Calculated properties

crystal  case  method  remark  F–W bond length [angstrom]  F(adsorbate)-Ir(surface) bond distance [angstrom]  height above the topmost non-hydrogen atom of the adsorbate-free surface [angstrom]
pristine iridium (111) substrate  F atom (in F5W; bonded to W, and to Ir of the surface; one of 2 alike) of the adsorbed product of the step WF6 → WF5* + F*, surface concentration Γ = 0.98 nm⁻²  r2SCAN+rVV10  the product may have lower forms  1.98  2.24  2.2